We ran PBEsol on HSE06 geometries on Cr at the Si position in alpha-quartz silicon(IV) oxide (charge 0, spin 1, about C2 symmetry, nucleus: O with 1 Si at 1.62 Å and 1 Cr at 1.74 Å, 1.74 Å from the atom with the most spin, mean of 2 alike, the higher in isotropic coupling's size of 2 such) and found that its ¹⁷O isotropic hyperfine coupling constant is 2.02 MHz, its ¹⁷O dipolar hyperfine coupling T (A∥ = a_iso + 2T) is 2.90 MHz, its CQ(¹⁷O) is -3.95 MHz and its spin density integrated over the atom's Voronoi cell is 0.055 electrons.

We ran DD-PBE0 on HSE06 geometries on As at the Zn position in wurtzite zinc monoxide (charge +2, spin 1/2, about C3v symmetry, nucleus: O with 1 As at 1.79 Å and 3 Zn at 2.16 Å, 1.79 Å from the atom with the most spin) (remark: this charge is never the stable one) and found that its ¹⁷O isotropic hyperfine coupling constant is -78.1 MHz, its ¹⁷O dipolar hyperfine coupling T (A∥ = a_iso + 2T) is -11.4 MHz, its CQ(¹⁷O) is -6.27 MHz and its spin density integrated over the atom's Voronoi cell is 0.065 electrons.

We ran HSE06 hybrid DFT on La at the Zr position in HfZrO4 (hafnium zirconate) (No. 7) (polar orthorhombic phase, Hf and Zr in alternate (001) planes, charge +1, spin 1, about C1 symmetry, nucleus: O with 1 Zr at 2.02 Å, 1 Hf at 2.13 Å, 1 O at 2.31 Å and 1 La at 2.51 Å, 2.31 Å from the atom with the most spin) (remark: a lower, rearranged state exists; the defect's images may have set the spin's place) and found that its ¹⁷O isotropic hyperfine coupling constant is -22.1 MHz, its ¹⁷O dipolar hyperfine coupling T (A∥ = a_iso + 2T) is -28.6 MHz, its CQ(¹⁷O) is -5.75 MHz, its EFG asymmetry (Vxx − Vyy)/Vzz is 0.53, its spin density integrated over the atom's Voronoi cell is 0.351 electrons and its atomic s spin population ρs (PAW sphere) is 0.008 electrons.

We ran r2SCAN on HSE06 geometries on a W interstitial defect in monoclinic hafnium(IV) oxide (No. 14) (charge -1, spin 1/2, about C1 symmetry, nucleus: O with 1 W at 2.11 Å and 3 Hf at 2.11 to 2.17 Å, 2.11 Å from the atom with the most spin) (remark: in a test radical the isotropic part was over 25% off the all-electron value) and found that its ¹⁷O isotropic hyperfine coupling constant is -5.85 MHz and its ¹⁷O dipolar hyperfine coupling T (A∥ = a_iso + 2T) is -6.19 MHz.

We ran r2SCAN on HSE06 geometries on a zirconium–oxygen divacancy in monoclinic zirconium(IV) oxide (charge -3, spin 1/2, on the O site with 3 Zr at a mean 2.09 Å, about C1 symmetry, nucleus: O with 4 Zr at 2.13 to 2.31 Å, 5.55 Å from the atom with the most spin) (remark: in a test radical the isotropic part was over 25% off the all-electron value) and found that its ¹⁷O isotropic hyperfine coupling constant is -5.50 MHz and its ¹⁷O dipolar hyperfine coupling T (A∥ = a_iso + 2T) is -0.98 MHz.

We ran PBEsol on HSE06 geometries on N at the O position neighboring N at the O position in InGaZnO4 (indium gallium zinc oxide) (No. 10) (Ga and Zn ordered in rows, charge +3, spin 1/2, on the O site with 2 Ga and 2 Zn at a mean 1.99 Å and the O site with 1 Ga and 3 In at a mean 2.15 Å, about Cs symmetry, nucleus: O with 2 Ga at 1.83 to 1.89 Å and 2 Zn at 2.12 to 2.13 Å, 4.02 Å from the atom with the most spin) and found that its ¹⁷O isotropic hyperfine coupling constant is -3.40 MHz, its ¹⁷O dipolar hyperfine coupling T (A∥ = a_iso + 2T) is -3.24 MHz, its CQ(¹⁷O) is -2.65 MHz and its spin density integrated over the atom's Voronoi cell is 0.018 electrons.

When an Al vacancy neighboring Si at the Al position in alpha-aluminum(III) oxide (charge +1, spin 3/2, about C3 symmetry, nucleus: O with 4 Al at 1.86 to 2.07 Å, 2.28 Å from the atom with the most spin, mean of 3 alike) is calculated with HSE06 hybrid DFT (remark: the ground state is unsure), the ¹⁷O isotropic hyperfine coupling constant is -11.7 MHz, the ¹⁷O dipolar hyperfine coupling T (A∥ = a_iso + 2T) is -8.85 MHz, the CQ(¹⁷O) is 3.53 MHz, the EFG asymmetry (Vxx − Vyy)/Vzz is 0.80, the spin density integrated over the atom's Voronoi cell is 0.152 electrons and the atomic s spin population ρs (PAW sphere) is 0.005 electrons.

We ran DD-PBE0 on HSE06 geometries on an O interstitial in monoclinic gallium sesquioxide (charge +1, spin 1/2, about C1 symmetry, nucleus: O with 1 O at 1.31 Å and 1 Ga at 2.00 Å, part of the defect and with the most spin) and found that its ¹⁷O isotropic hyperfine coupling constant is -48.1 MHz, its ¹⁷O dipolar hyperfine coupling T (A∥ = a_iso + 2T) is -92.7 MHz, its CQ(¹⁷O) is 14.8 MHz and its spin density integrated over the atom's Voronoi cell is 0.513 electrons.